Calculated properties

KHgCl₃ (Pm3̄m, no. 221); DFT (PBEsol); density of states within about 0.2 eV of the Fermi level 0.092 states/eV per atom; shear modulus (Hill average) 9.56 GPa; Young's modulus (Hill average) 26.24 GPa; elastic constant C11 55.83 GPa; elastic constant C12 23.79 GPa; elastic constant C44 6.67 GPa
ordered Ge₁.₅Si₁.₅N₄ (Imm2, no. 44), (100)-plane biaxial strain: +2.25%; r2SCAN meta-GGA; volume 9.4 Å³/atom
Al₂B₃N₅ (R3m, no. 160); DFT (PBEsol); electron effective mass 0.44 m_e
Sc₃CoC₄ (Immm, no. 71), (001)-plane biaxial strain: -1%; DFT (PBE); density of states within about 0.2 eV of the Fermi level 0.380 states/eV per atom; energy relative to the unstrained cell 2.987 meV/atom; mean in-plane stress, positive in tension -4.197 GPa
ordered Hf₀.₅Zr₀.₅O₂ (P4̄m2, no. 115), (110)-plane biaxial strain: +0.5%; DFT (PBE); lattice constant a 3.614 Å; lattice constant c 5.273 Å; density 8.048 g/cm³; mean distance to the nearest neighbour 2.076 Å; shortest distance from O to its first shell of neighbours 2.076 Å; longest distance from O to its first shell of neighbours 2.077 Å
Zn₂InAl₃O₈ (Cm, no. 8), under uniaxial strain of +2% in the [100] direction; DFT (PBE) (remark: doubtful); hole mass (harmonic mean over directions) 1.960 m_e
Ta3Si4As2 (C222); PET-OMat-S (machine-learned potential); shear modulus (Hill average) 97.20 GPa; Young's modulus (Hill average) 243.1 GPa
CaMnN₂ (P6₃/mmc, no. 194), ferromagnetic configuration; DFT (PBE); calculated band gap 0.00 eV
ordered CdS₀.₅Te₀.₅ (R3m, no. 160); HSEsol; calculated band gap 0.78 eV
Sc₂GaN₃ (P3̄m1, no. 164), constrained to the Sc₂AlN₃ lattice; DFT (PBEsol); calculated smallest direct gap 1.859 eV
NbW₂MoSe₈ (P3m1, no. 156); PBE+D3(BJ); formation energy -0.65 eV/atom
rock-salt InN (Fm-3m), on the lattice of HfN; optB88-vdW; bulk modulus 295 GPa [experiment: unstrained InN (rocksalt, Fm-3m): bulk modulus 170 GPa]
GaNbC₂ (P6₃mc, no. 186); DFT (PBE) (remark: doubtful); electron effective mass 0.78 m_e
Pb2SSe (R-3m), +1% biaxial strain in the (0001) plane; DFT (PBEsol); strain normal to the (0001) plane -1.087 %
NaSr₂SiI (P4mm, no. 99); PET-MAD-S 1.6 (machine-learned potential); shear modulus (Hill average) 9.64 GPa; Young's modulus (Hill average) 24.20 GPa; elastic constant C11 52.09 GPa; elastic constant C12 10.30 GPa; elastic constant C13 1.32 GPa; elastic constant C33 28.17 GPa
Sr2RuNbO6 (P4/mmm); DFT (PBEsol); volume 12.5 Å³/atom
In₆TeSSe₄, 2D slab, uniaxial ΔL/L_0 = +1.6% along the in-plane direction orthogonal to a shortest lattice vector; PET-MAD-S 1.6+D3(BJ) (machine-learned potential); energy relative to the unstrained cell 1.395 meV/atom; uniaxial stress, positive in tension 0.781 N/m
ordered HgS₀.₅Se₀.₅ (Cm, no. 8); PBE+D3 (remark: doubtful: it includes the strain energy of another functional's geometry); energy relative to the Cm order 3.576 meV/atom
V₆GaSn₄ (R3̄m, no. 166); DFT (PBE); magnetic moment 0.00 μB/atom
SnSiO4 (F-43m); DFT (PBEsol); calculated smallest direct gap 2.936 eV
ordered Hf₀.₂₅Ti₀.₇₅O₂ (C222, no. 21), +2.4% [010] uniaxial strain, lateral dimensions fixed; DFT-LDA (remark: doubtful); hole mass (harmonic mean over directions) 2.766 m_e
fcc cobalt; DFT (PBE); bulk modulus 215 GPa [experiment: bulk modulus 187 GPa (fcc)]
MnGeO₂ (C2/m, no. 12); rev-vdW-DF2; mean distance from the Mn site to its 4 nearest neighbours 2.165 Å
HfGeSi2O8 (Immm); DFT (PBEsol); formation energy -2.59 eV/atom